Simulation summary

Compound & Space group & System & experiment & Theory & Remark & Result \\
\hline
triclinic iron(III) vanadate & - & - & - & HSE06, on the structure from r2SCAN+U, of the electrons alone, at long wavelengths & - & birefringence Δn 0.069; optical refractive index 2.121 \\
Tm2BiO2 & I4/mmm & - & - & DFT (r2SCAN) & 4f moments left out & magnetic moment per atom 0.00 Bohr magnetons per atom \\
Ba$_2$GeAs$_2$P$_2$ & I2$_1$2$_1$2$_1$ & - & - & DFT (r2SCAN) & - & calculated band gap E$_g$ 0.86 eV \\
silicon dioxide & Fdd2 & - & SiO2 (amorphous): refractive index = 1.46 (infrared); SiO2 (quartz (amethyst), P3121): size of the birefringence = 0.009 (single crystal) & r2SCAN, of the electrons alone, at long wavelengths & - & birefringence Δn 0.017; optical refractive index 1.523 \\
Y$_4$As$_3$Se & Pm$\bar{3}$m & spin-orbit: if heavy & - & DFT (r2SCAN) & - & ρ(300 K) for 8 nm × 8 nm wire (r2SCAN, SOC-corrected where applicable) 40.0 μΩ·cm \\
yttrium orthoborate & R$\bar{3}$c & - & - & r2SCANh & - & enthalpy of formation -3.37 eV per atom \\
PdBi$_2$ & Fm$\bar{3}$m & - & - & r2SCAN+rVV10 & - & K$_0$ 87 GPa \\
Rb4O & Cmmm & spin-orbit: if heavy & - & DFT (r2SCAN) & - & ρ(300 K) for 8 nm × 8 nm wire (r2SCAN, SOC-corrected where applicable) 36.4 μΩ·cm \\
half-Heusler ZrRuTe & - & temperature: 300 & - & Boltzmann equation in r2SCAN & - & Tr(κ$_L$)/3 (r2SCAN, T = 300 K) 18.6 W/mK; lowest principal lattice thermal conductivity at 300 K from the phonon Boltzmann equation with r2SCAN force constants 18.62 W/mK; anisotropy factor κ$_{lat}$(max)/κ$_{lat}$(min) at T = 300 K from the BTE with the r2SCAN meta-GGA 1.00; average frequency-normalised phonon linewidth at 300 K (Boltzmann transport, r2SCAN) 0.33 %; wave-like tunneling fraction of the lattice thermal conductivity at 300 K from the Boltzmann transport equation with r2SCAN 0.48 % \\
CsLa(SeO$_3$)I$_2$ & P2$_1$/m & - & - & hybrid DFT (HSE06) & - & calculated band gap E$_g$ 4.95 eV \\
W & Pm-3n & - & - & DFT (r2SCAN) & - & enthalpy of formation 0.11 eV per atom \\
CsSr$_2$As & R$\bar{3}$m & start: r²SCAN & - & G0W0 from r2SCAN & - & G0W0 electron lifetime at 2 eV 1.5 fs; electron inelastic mean free path λ at 2 eV in the G0W0 approximation 0.5 nm; quasihole lifetime at 2 eV from one-shot GW 3.9 fs; hole IMFP at 2 eV (G0W0) 0.8 nm; electron inelastic mean free path λ at 5 eV in the G0W0 approximation 0.3 nm \\
PaRhSn & P-62m & - & - & r2SCAN, from the Fermi surface & - & directionally averaged Drude plasma energy 2.06 eV \\
Dy$_4$MgScAlZrO$_{12}$ & P$\bar{1}$ & - & - & r2SCAN+rVV10 & 4f levels left out & calculated smallest direct gap 5.17 eV \\
cubic zirconium oxide sulfide & - & - & - & MPB, on r2SCAN with the gap of HSE06 & - & smallest distance between the centers of two waveguides for 532 nm light 552 nm \\
Ti$_7$Si$_4$N$_{13}$ & R$\bar{3}$m & - & - & r2SCAN, from the optical spectrum & - & free-carrier plasma frequency ω$_p$ 3.63 eV \\